Computed values

DFT (r2SCAN) predicts that Nb<sub>2</sub>VO<sub>4</sub> [P-3m1, trigonal] has a largest atomic moment of 2.09 μB, a magnetisation of 0.00 T and a lead of parallel spins over the best other order of -257 meV per magnetic atom.
r2SCAN+U predicts that Li<sub>2</sub>Lu<sub>2</sub>FeO<sub>5</sub> [C2/m, monoclinic] has a largest atomic moment of 3.40 μB, a magnetisation of 0.00 T and a lead of parallel spins over the best other order of -28 meV per magnetic atom.
DFT (r2SCAN) predicts that Hf<sub>2</sub>ZrFe<sub>5</sub> [R-3m, rhombohedral] has a largest atomic moment of 2.57 μB, a magnetisation of 0.88 T, a size of the spin polarisation at Fermi level of 5 % and a lead of parallel spins over the best other order of 210 meV per magnetic atom.
DFT (r2SCAN) predicts that Hf3Mn2Ir [P-3m1] has a largest atomic moment of 3.26 μB, a magnetisation of 0.57 T, a size of the spin polarisation at Fermi level of 13 % and a lead of parallel spins over the best other order of 39 meV per magnetic atom.
r2SCAN+U predicts that CaMnO<sub>2</sub> [Fd-3m, cubic] has a largest atomic moment of 4.32 μB, a magnetisation of 0.00 T and a lead of parallel spins over the best other order of -11.8 meV per magnetic atom.
DFT (r2SCAN) gives LaFe<sub>4</sub>As<sub>2</sub> [P4<sub>2</sub>/mnm, tetragonal] a largest atomic moment of 2.86 μB, a magnetisation of 1.10 T, a size of the spin polarisation at Fermi level of 55 % and a lead of parallel spins over the best other order of 40 meV per magnetic atom.
r2SCAN+U predicts that LiMnAlO<sub>4</sub> [Imma, orthorhombic] has a largest atomic moment of 2.67 μB, a magnetisation of 0.00 T and a lead of parallel spins over the best other order of -2 meV per magnetic atom.
r2SCAN+U predicts that GaMoO(PO<sub>4</sub>)<sub>2</sub> [P4cc, tetragonal] (remark: the magnetic order is undecided) has a largest atomic moment of 0.43 μB, a magnetisation of 0.00 T and a lead of parallel spins over the best other order of -1 meV per magnetic atom.